crystal  space group  system  theory  remark  result  expt.
(010)-oriented Cu8O11 surface  Fdd2  -  r²SCAN  -  surface energy σ 1.60 J/m^2  -
MgNi5As4  I41md  -  r2SCAN+rVV10  -  mass density 7.31 g/cm³; E_compound − E_competing phases 85 meV/atom; atomisation energy per atom 4.16 eV per atom; density of states at the Fermi energy 0.41 per eV per atom  -
CuMgGe3N5  P21  -  r²SCAN  -  formation energy -0.28 eV per atom  -
Rb2NiAs2  Cmcm  -  r²SCAN  -  formation energy -0.52 eV per atom  -
YSi5  Pm  -  r²SCAN  -  net spin moment 0.00 μB per atom  -
Ni4Pd4CuCd  P4/mmm  -  r²SCAN  the magnetic order is undecided  net spin moment 0.37 μB per atom  -
(110)-oriented YZr4O9 surface  P1  -  r²SCAN  -  surface energy σ 1.16 J/m^2  -
BaCa2MnPHF4  P4/nmm  -  r²SCAN  -  volume 16.2 Å³ per atom  -
ordered Sn0.25Ge0.25Si0.5  P-1  without spin polarization  r²SCAN  -  mass density 4.21 g/cm³; density of states at the Fermi energy 0.09 per eV per atom  -
AuGeSe3  P4/nmm  -  r2SCAN+rVV10  -  volume 20.9 Å³ per atom  -
SnMo3SiN5  P-1  -  r2SCAN+rVV10  -  net spin moment 0.00 μB per atom  -
CsBi2VO6  Cc  -  r2SCAN+rVV10  -  volume 17.6 Å³ per atom  -
La2Pd3Ge  R-3m  -  r²SCAN  -  bulk elastic modulus 108 GPa  -
MAX-phase Cr2GeC  -  without spin polarization  r²SCAN  -  shear modulus 86.2 GPa; elastic modulus 229 GPa  Cr2GeC (211 MAX phase, P63/mmc): shear modulus 80 GPa; Cr2GeC (P63/mmc): Young's modulus 245 GPa
La2Sn2Te  Amm2  -  r²SCAN  -  formation energy -1.15 eV per atom  -
Hg2OS  R3m  -  r2SCAN+rVV10  -  mass density 7.07 g/cm³; E_compound − E_competing phases 196 meV/atom; atomisation energy per atom 2.22 eV per atom  -